r2SCAN+rVV10 run on triclinic BiMoO3 (space group P1) finished: formation enthalpy = -1.7 eV/atom
r2SCAN meta-GGA run on rhombohedral Co4Sn (space group R-3m) finished: volume per atom = 13 Å³/atom
r2SCAN meta-GGA run on trigonal Nb4Cr3Cu3 (space group P-3m1) finished: ρ = 8.07 g/cm³, E_compound − E_competing phases = 83 meV/atom, cohesive energy Ec = 4.71 eV/atom, DOS(EF) = 0.49 per eV per atom
r2SCAN meta-GGA run on hexagonal Cd3CoCr8S16 (space group P6_3mc) finished: modulus of rigidity = 37 GPa, elastic modulus = 98 GPa
r2SCAN+rVV10 run on trigonal CuPtMo2S6 (space group P312) finished: net spin moment = 0.0 μ_B/atom
derived from G0W0@HSE06 run on monoclinic Sc4Ge4NO2F27 (space group Pm), start: HSE06 finished: G0W0 correction to the HSE06 band gap = 3.12 eV
r2SCAN meta-GGA run on triclinic Mg2Al2O5 (space group P-1) finished: net spin moment = 0.0 μ_B/atom
r2SCAN meta-GGA run on tetragonal Y2FeRu (space group I4/mmm), (111) surface finished: surface energy = 1.3 J/m^2
r2SCAN+rVV10 run on rhombohedral InSn3Sb (space group R3m) finished: modulus of rigidity = 24 GPa, elastic modulus = 61 GPa
the learned potential PET-MAD, at its own relaxed structure and not DFT's run on monoclinic Be3P4 (space group P2_1) finished: V0 (MLIP-relaxed structure) = 16.10 Å³/atom, MLIP formation energy (MLIP-relaxed structures) = -0.286 eV/atom, machine-learned force field energy above the hull of competing phases at MLFF-optimised geometries = 91 meV/atom
r2SCAN+rVV10 run on NaCl-type tin monoselenide, (311) surface finished: surface energy = 0.3 J/m^2
PBEsol+DMFT at 600 K with a fixed double counting, paramagnetic run on Mn23B6 (space group Fm-3m) finished: energy gap from paramagnetic DMFT = 0.0 eV, largest equal-time local moment along one axis in DMFT = 3.53 Bohr magnetons, max. long-lived local moment mz (DMFT, PM phase) = 3.29 Bohr magnetons
DFT (PBEsol) run on orthorhombic FePd2Ge3 (space group Pnma) finished: K0 = 159 GPa
r2SCAN meta-GGA run on antiperovskite Sc3TlC finished: formation enthalpy = -0.8 eV/atom
r2SCAN+rVV10 run on monoclinic VSb3S6 (space group P2_1/m) finished: ρ = 4.33 g/cm³, E_compound − E_competing phases = 21 meV/atom, cohesive energy Ec = 3.71 eV/atom
r2SCAN meta-GGA run on SrTa3Au (space group Pmma) finished: ρ = 11.95 g/cm³, E_compound − E_competing phases = 57 meV/atom, cohesive energy Ec = 6.09 eV/atom